Computed values

According to r2SCAN+rVV10, ZnBe4Se5 (No. 4) has a shear modulus of 50 GPa and a Young's modulus of 123 GPa.